First-principles data

DFT-PBEsol gives aluminum incorporated on the silicon sublattice (Al(Si)) (site 1 of 5) in SnSi5Ge5C in Pm, No. 6 (on 1 of 10 sublattice sites) a substitutional energy of -0.97 eV.

PET-OMat-S (machine-learned potential) predicts that B substituting for C (site 1 of 2) in Zr5Al2C3 in C2/m (1 in 9) has a substitutional energy of 1.12 eV.

AM05 gives Na substituting for Sr in SrB6 in Pm-3m (1 in 8) (remark: doubtful: it includes the strain energy of another functional's geometry) a substitutional energy of 2.81 eV.

DFT-r2SCAN gives silver incorporated on the palladium sublattice (Ag(Pd)) in GaNiPdAs in Pmn2_1, No. 31 (on 1 of 8 sublattice sites) a substitutional energy of 1.54 eV.